| Crystal | System | Theory | Remark | Core-electron binding energy shift ΔCEBE of Ga 2p from the Ga mean in the defect-free film [eV] |
|---|---|---|---|---|
| amorphous InGaZnO4 (cooled at 270 K/ps) | Ga atom (with a share of the trapped electrons; neighbours O at 1.86, 1.87 and 1.90 Å; nearest metal Ga at 2.37 Å; 4.18 Å from the defect) at interstitial H (charge -1; as a hydroxyl; nearest metals Ga at 2.3 Å, Ga at 2.6 Å, In at 2.9 Å, Ga at 2.9 Å and Zn at 3.0 Å) | r²SCAN ΔSCF | not checked against measurements; a learned potential made the glass; metals trap two of the electrons, and in HSE06 such forms are almost never as stable as charge +1; includes a lasting rearrangement of the glass; without the cell's charged background, about 0.2 eV higher per unit of positive charge | -0.42 |